We ran HSE on triclinic Ag3Zn4Al4 in P-1 and found that its density of states within about 0.4 eV of the Fermi energy is 0.257 states/eV per atom.
We ran SevenNet-0 (machine-learned potential) on the (100) surface plane of tetragonal SrCo2Ga2 in I4/mmm (4.1 Å slab) and found that its surface energy per unit area is 0.9 J/m².
We ran PET-OMat-S (machine-learned potential) on orthorhombic Ti5Pd6Al in Immm and found that its atomic volume is 15 Å^3/atom.
We ran r²SCAN on the P_{N} defect in trigonal Hf6N2O in P-31m (1 in every 6 substituted) and found that its unit-cell parameter a is 5.644 angstrom, its unit-cell parameter c is 5.154 angstrom, its mean dopant–neighbour distance over the 6 closest atoms is 2.452 angstrom and its volumetric strain based on volume per atom is 3.392 %.